Compound & Case & Theory & Volume per cation at the transition state [Å^3] & c/a ratio at the saddle point & Calculated band gap (at the transition state) [eV] \\
\hline
wurtzite AlN with Sc on 16.7% of the cation sites & (0001) film at +2% biaxial strain, one quasi-random Al40Sc8N48 cell, uniform polarization reversal through the layered hexagonal structure & r²SCAN+rVV10 & 19.82 & 1.341 & 2.39 \\